DFT results

Task: estimate the PBE result for a neutral zirconium vacancy defect in tetragonal ZrO₂ (zirconium(IV) oxide) in P4₂/nmc (48 atoms/cell).
Answer: calculated largest spacing between adjacent energy levels near the Fermi level 3.320 eV and calculated highest occupied to lowest unoccupied eigenvalue gap 0.365 eV
Experiment gives undoped ZrO2 (tetragonal, P42/nmc) a band gap of 5.8 eV.

Q: What does PBE give for orthorhombic Ir₃WO₈ in Cmmm?
A: The cell parameter a is 6.481 Å, the unit cell dimension b is 6.549 Å and the unit-cell parameter c is 6.330 Å.